Crystal & Space group & Case & Functional & Remark & Result \\
\hline
bixbyite In$_2$O$_3$ & - & defect pair of Ti at the In position and an In vacancy, charge -1, spin 1/2, on the In site with 6 O at a mean 2.18 Å and the In site with 6 O at a mean 2.19 Å, about C1 symmetry, nucleus: In with 6 O at 2.11 to 2.23 Å, 2.23 Å from the atom with the most spin & HSE06 & this charge is never the stable one & e²Qq/h of ¹¹⁵In 159 MHz; EFG asymmetry parameter η 0.50; atomic spin population (Voronoi partitioning) -0.006 electrons; PAW-sphere s spin population of the atom -0.006 electrons; N$_p$↑ − N$_p$↓ in the atom's PAW sphere -0.005 electrons; d-projected spin magnetization within the atom's PAW sphere 0.002 electrons \\
InGaZnO$_4$ & P2/m & defect pair of an In vacancy and an O vacancy, Ga and Zn ordered in rows, charge 0, spin 1/2, on the In site with 6 O at a mean 2.19 Å and the O site with 3 In and 1 Zn at a mean 2.12 Å, about Cs symmetry, nucleus: In with 6 O at 2.15 to 2.21 Å, 3.82 Å from the atom with the most spin & DD-PBE0 on HSE06 geometries & - & e²Qq/h of ¹¹⁵In 146 MHz; atomic spin population (Voronoi partitioning) 0.000 electrons \\